Computed values

crystal; space group; case; functional; static permittivity entered in the AMSET transport calculation; effective polar-optical-phonon (POP) energy [meV]
Ni2In-type strontium dihydride; -; -; phonons at Γ and the response to a field (r2SCAN+rVV10); 20.5; 106
Na2ZrS3; C2/m; temperature: 300, bands: hse06, carriers: holes, doping: 19; phonons at Γ and the response to a field (r2SCAN); 17.3; 39
trigonal ZrSeS; P3m1, No. 156; temperature: 300, bands: hse06, carriers: electrons, doping: 19; phonons at Γ and the response to a field (r2SCAN+rVV10); 33.2; 35
rhombohedral TlErTe2; R-3m, No. 166; temperature: 600, carriers: holes, doping: 19; phonons at Γ and the response to a field (PBEsol); 22.6; 15
rhombohedral KSbTe2; R-3m, No. 166; temperature: 300, carriers: holes, doping: 19; phonons at Γ and the response to a field (r2SCAN+rVV10); 49.2; 19
LiIrS2; P-3m1; temperature: 300, bands: hse06, carriers: holes, doping: 19; phonons at Γ and the response to a field (r2SCAN); 14.6; 38
tetragonal beryllia (BeO); P4_2/mnm, No. 136; temperature: 300, bands: hse06, carriers: holes, doping: 19; phonons at Γ and the response to a field (r2SCAN); 6.8; 135
PbSn11N16; P-4m2; temperature: 300, bands: hse06, carriers: electrons, doping: 19; phonons at Γ and the response to a field (r2SCAN); 16.5; 73
cuprous bromide-IV; -; temperature: 300, bands: hse06, carriers: holes, doping: 19; phonons at Γ and the response to a field (r2SCAN+rVV10); 9.4; 15
InTiTaO6; Pc; -; phonons at Γ and the response to a field (r2SCAN); 25.5; 70
Sc4C3; I-43d; temperature: 600, bands: hse06, carriers: electrons, doping: 19; phonons at Γ and the response to a field (r2SCAN); 52.0; 56
Cs3Ag3Sb2; R-3m; temperature: 600, carriers: holes, doping: 19; phonons at Γ and the response to a field (r2SCAN+rVV10); 11.1; 8